Computed values

compound & symmetry & theory & total magnetic moment per atom [Bohr magnetons per atom] \\
\hline
Pd2HfGa & Fm-3m & r2SCAN0 & 0.00 \\
Ba2YbTaO6 & Fm-3m & B3LYP & 0.10 \\